Simulation summary

[r²SCAN+rVV10] CdF2(111), reaction Cd* + F* + SiBr4(g) → CdBr* + SiFBr3(g) at a top Cd atom (originally bonded to 7 F), 1.50 nm² cell (remark: not checked against measurements): energy change on ligand uptake = -1.58 eV
[optB86b-vdW] bilayer of GaSe-type GaInS2 (S-Ga-In-S from the bottom) on SnSe2 midway between AbC AccA and AbC BaaB stacking, stacking listed bottom to top, anions in uppercase, layers strained to a common in-plane lattice constant (remark: not checked against measurements; sensitive to the choice of valence shells): energy relative to AbC AccA stacking = 14.93 meV per unit cell, interlayer distance between facing atomic planes = 3.196 Å
[PBEsol] bare (110) facet of InAs, band of the symmetric Mo-O stretch of O bonded to In and Mo (one mode per cell) at the reacting site after the step MoO2Cl2 → MoO2Cl* + Cl*, lateral cell size 1.6 nm² (remark: the product may have lower forms): harmonic vibrational frequency = 891 1/cm
[DD-RSH-CAM] Ga3AlP4 in P-43m, Re on Al's site, an ordered alloy: ZPL energy for electron capture by the +1 charge state = 1.77 eV, relaxation energy for electron capture in charge state +1 = 0.11 eV, emission maximum assuming radiative electron capture by a center of charge +1 = 1.66 eV, 300 K emission peak width (FWHM) for capture of a CBM electron by the +1 charge state = 0.18 eV
[optB88-vdW on rev-vdW-DF2 geometries] Au(111) (clean surface), ordered monolayer of the amine C8H19N (R-NH2 → RNH2*, R = octyl), 3.92 × 10¹⁴ molecules/cm², 2 per cell (remark: not checked against measurements; without the herringbone reconstruction; not every molecule is bonded to the surface): average reaction energy per adsorbate (uncoated surface and gas as reference, negative = favourable) = -1.46 eV
[r²SCAN ΔSCF on r²SCAN+rVV10 geometries] bare alpha-Al2O3 (0001), I atom (bonded to Ti) of intact adsorbed TiI4, at a coverage of 0.73/nm² (remark: its lab check passed, but had no case like this; partly dissociated, with a bond stretched by over 18%; at best metastable, as a reacted form is lower; less sure, as electrons probably drifted into a level that the hole pulls down): I 3d5/2 core ionization energy (relative to the vacuum level of the surface with no adsorbate, calibrated using one experimental peak) = 624.02 eV
[r²SCAN on HSE06 geometries] monoclinic HfO2 in P21/c, Mg on Hf's site next to Sc on Hf's site, charge 0, spin 1/2, about C1 symmetry, nucleus: Hf with 7 O at 2.03 to 2.30 Å, 2.3 Å from the atom with the most spin (remark: the isotropic part lacks core polarization): A_iso(¹⁷⁷Hf) = -6.29 MHz, axial part (A∥ − A_iso)/2 of the ¹⁷⁷Hf hyperfine tensor = 0.66 MHz
[r²SCAN+rVV10] polar Pca2₁ phase of HfO2 with 6.25 cat.% Gd and compensating vacancies on 1.56% of O sites, (001)-oriented film at +2% epitaxial strain, biaxial, one Hf30Gd2O63 special quasirandom structure, uniform switching through the t-phase (remark: not checked against measurements; the tetragonal structure is distorted): energy barrier to polarisation reversal, ΔEb = 57.1 meV per formula unit, end-point energy difference of the switching path (final minus initial) at fixed dopant arrangement = 21.2 meV per formula unit, c-axis spontaneous polarization, half the polarization change on switching = 42.2 μC cm⁻²